Computed values

Y6Co2Zn in Immm | DFT-r2SCAN | electrons per atom (filled shells, Y 4d) 2.2 | band centre from the Fermi level (filled shells, Y 4d) -1.36 eV | electrons per atom (filled shells, Co 3d) 7.9 | band centre from the Fermi level (filled shells, Co 3d) -1.93 eV | electrons per atom (filled shells, Zn 3d) 9.9 | band centre from the Fermi level (filled shells, Zn 3d) -6.86 eV
BaSi2B2O8 in Pnma | DFT-r2SCAN | shear modulus 59.5 GPa | Young's modulus 142 GPa | Poisson ratio 0.19 | density 3.75 g/cm³ | hydrostatic bulk modulus 65.0 GPa | universal anisotropy index 0.84
Ca6InN5 in P63/mcm | r2SCAN shifted to the HSE06 gap | calculated onset above band gap 0.43 eV | onset of direct absorption at 10 per μm 2.60 eV | direct absorption at 589 nm 3.3 per μm | efficiency of an ideal solar cell 0.5 μm thick by direct absorption 18.8 %
NaI2 in C2/c | DFT-HSE06 | calculated band gap with spin-orbit coupling 0.00 eV
NaMgP in P4/nmm | DFT-r2SCAN | energy above hull 5 meV/atom | cohesive energy 2.82 eV/atom | density 2.04 g/cm³
Cs2LiScCl6 in R-3m | r2SCAN+rVV10 | electron density of states mass 7.8 m_e | effective density of conduction states at 300 K 5.5e+20 per cm³ | distance to the next conduction band 0.00 eV | hole mass 3.3 m_e | hole density of states mass 2.5 m_e | effective density of valence states at 300 K 1e+20 per cm³
KTiBr3 in P1 | r2SCAN+U+rVV10 | elastic constant (C11) 27.5 GPa | elastic constant (C12) 10.2 GPa | elastic constant (C13) 9.7 GPa | elastic constant (C22) 25.3 GPa | elastic constant (C23) 12.1 GPa | elastic constant (C33) 24.4 GPa
Ca4Pt3Ag in R-3m | DFT-r2SCAN | reflectance (450 nm) 58 % | reflectance (550 nm) 65 % | reflectance (633 nm) 65 % | reflectance (650 nm) 64 %
ErYCu2O4 in P-3m1 | r2SCAN shifted to the HSE06 gap (remark: 4f levels left out) | onset of direct absorption at 1 per μm 4.07 eV | calculated onset above band gap 0.11 eV | onset of direct absorption at 10 per μm 4.12 eV | direct absorption at 589 nm 0.00 per μm | efficiency of an ideal solar cell 0.5 μm thick by direct absorption 0.0 %
Sr2Fe2Si2C in C2/m | r2SCAN + SOC | magnetic anisotropy constant 0.068 MJ/m³ | magnetic anisotropy energy 0.028 meV per magnetic atom
SrCaMg2F8 in I-4 | DFT-r2SCAN | electron mass (in the ab plane) 0.55 m_e | electron mass (along c) 0.56 m_e
NiPd2Ga8 in C2/m | DFT-r2SCAN | volume 15.9 Å³ per atom